PET-MAD-S 1.6 (machine-learned potential) predicts that tetragonal PbCdGeS4 in I-4, tetragonal has a c11 of 44.70 GPa, a c12 of 20.11 GPa, a c13 of 16.23 GPa, a c33 of 21.19 GPa and a c44 of 2.21 GPa.
PET-OMat-S (machine-learned potential) predicts that In2NiSn in Fm-3m has a c11 of 42.82 GPa, a c12 of 66.48 GPa and a c44 of -25.86 GPa.
r²SCAN+rVV10 gives MgSn3O4 in P4mm (remark: doubtful: the cell is unstable against strain in DFT) a c11 of 118.0 GPa, a c12 of 87.90 GPa, a c13 of 11.98 GPa, a c33 of 25.31 GPa and a c44 of -15.20 GPa.
PET-OMat-S (machine-learned potential) predicts that rhombohedral ordered Ge1.5Sn1.5C in R3m, rhombohedral has a c11 of 110.1 GPa, a c12 of 50.22 GPa, a c13 of 23.63 GPa, a c33 of 114.0 GPa and a c44 of -7.58 GPa.
MACE-MPA-0 (machine-learned potential) predicts that Si3Fe in Fm-3m has a c11 of 111.6 GPa, a c12 of 168.4 GPa and a c44 of 68.45 GPa.
PW91 gives trigonal LaScO3 in P3m1, trigonal (remark: doubtful: the cell is unstable against strain in DFT) a c11 of 183.0 GPa, a c12 of 138.4 GPa, a c13 of 65.97 GPa, a c33 of 114.2 GPa and a c44 of 54.60 GPa.
CHGNet 0.3.0 (machine-learned potential) predicts that rhombohedral GaSb in R-3m, rhombohedral has a c11 of 56.35 GPa, a c12 of 36.76 GPa, a c13 of 38.09 GPa, a c33 of 63.97 GPa and a c44 of -6.98 GPa.
PET-OMat-S (machine-learned potential) gives rhombohedral Ni4AuCuSn2 in R-3m, rhombohedral a c11 of 228.2 GPa, a c12 of 119.9 GPa, a c13 of 99.80 GPa, a c33 of 228.4 GPa and a c44 of 23.93 GPa.
PET-OMat-S (machine-learned potential) predicts that PdNi3 in Fm-3m (remark: doubtful: the cell is unstable against strain in DFT) has a c11 of 143.3 GPa, a c12 of 203.5 GPa and a c44 of 116.7 GPa.
DFT (LDA) gives SbGaN2 in P-4m2 (remark: doubtful: the cell is unstable against strain in DFT) a c11 of 178.8 GPa, a c12 of 72.37 GPa, a c13 of 125.0 GPa, a c33 of 218.4 GPa and a c44 of -244.2 GPa.
PET-MAD-S 1.6 (machine-learned potential) predicts that AgCu2Pb in F-43m has a c11 of 81.20 GPa, a c12 of 95.49 GPa and a c44 of -12.98 GPa.
MACE-MPA-0 (machine-learned potential) predicts that rhombohedral SrSnO2 in R3m, rhombohedral has a c11 of 84.48 GPa, a c12 of 75.57 GPa, a c13 of 37.80 GPa, a c33 of 64.93 GPa and a c44 of 28.73 GPa.
SevenNet-0 (machine-learned potential) predicts that trigonal Sc2BN3 in P-3m1, trigonal has a c11 of 38.14 GPa, a c12 of 568.6 GPa, a c13 of 237.8 GPa, a c33 of 549.6 GPa and a c44 of 115.9 GPa.
MACE-MPA-0 (machine-learned potential) predicts that trigonal Fe3Ni6GeSi2 in P-3m1, trigonal has a c11 of 257.5 GPa, a c12 of 149.8 GPa, a c13 of 113.7 GPa, a c33 of 293.3 GPa and a c44 of 18.36 GPa.
DFT (LDA) predicts that cubic RuNiSi in F-43m, cubic (remark: doubtful: the cell is unstable against strain in DFT) has a c11 of 235.9 GPa, a c12 of 217.4 GPa and a c44 of -0.26 GPa.
PET-MAD-S 1.6 (machine-learned potential) gives NbCu in P4/nmm a c11 of 171.0 GPa, a c12 of 181.5 GPa, a c13 of 111.2 GPa, a c33 of 244.0 GPa and a c44 of 51.07 GPa.